Formula, Space group, Case, Theory, Remark, Net spin on the atom (in its Voronoi cell) [electrons]
diamond cubic Si, Fd-3m, "B on Si's site next to S on Si's site, charge 0, spin 1/2, about C3v symmetry, nucleus: Si with 1 S at 2.33 Å and 3 Si at 2.34 to 2.37 Å, 4.37 Å from the atom with the most spin, mean of 3 alike", PBEsol on HSE06 geometries, probably depends on the cell's size, 0.048